Computed values

Compound & Case & Functional & Remark & Result \\
\hline
substitutional N on an O site near the amorphous SiO₂/amorphous InGaZnO₄ interface & 1.3 Å into the amorphous InGaZnO4 from interface 1 & r²SCAN & one site in one model; the glass itself may hold the carrier; includes a wider rearrangement of the stack; an unsure charge correction; its depth differs with its charge; the same calculation in HSE06 missed its lab check & ε(+3/+2) − E_VBM, a-InGaZnO₄ 1.13 eV; ε(+3/0) − E_VBM, a-InGaZnO₄ 0.96 eV; ε(+2/0) − E_VBM, a-InGaZnO₄ 0.88 eV \\
an O vacancy with added NH near the interface of amorphous Al2O3 on amorphous InGaZnO4 & 6.4 Å into the amorphous InGaZnO4 from interface 1 & HISS & one site in one model; a metastable level in HSE06; the passivant doesn't stay bonded at the defect; includes a wider rearrangement of the stack; an unsure charge correction; its depth differs with its charge; the same calculation in HSE06 missed its lab check & ε(+5/+4) − E_VBM, a-InGaZnO₄ 1.49 eV \\
V_O–S complex near the a-HfO₂/a-InGaZnO₄ interface & 0.0 Å into the amorphous HfO2 from interface 1 & HSE & one site in one model; one charge is only metastable; the glass itself may hold the carrier; includes a wider rearrangement of the stack; this method missed its lab check & ε(+4/+3) − E_VBM, a-InGaZnO₄ 3.26 eV \\